Simulation summary

MACE-MPA-0 (machine-learned potential) predicts that a neutral Sc vacancy (site 1 of 2) in Sc3TiN4 in Cmmm (32-atom cell, from the pure elements) has a formation energy of 4.80 eV.

HSE06 gives Au2Pd2Lu in C2/m (remark: doubtful: it includes the strain energy of another functional's geometry) a LuPd4–LuAu4 mixing energy (I4/m endmembers as reference) of -33.04 meV atom⁻¹.

PBEsol predicts that an In-for-Pd substitution (In_Pd) (next to 4 Pd, 3 Zn and 4 Zr) in AlZnPd4Zr2 in P-3m1 (on 1 of 16 sublattice sites) has a density of states within about 0.4 eV of the Fermi energy of 0.567 states/eV per atom.

r²SCAN gives the (110) surface of Cs2LuAgF6 in Fm-3m (12.9 Å film) an E_vac − E_VBM of 5.98 eV.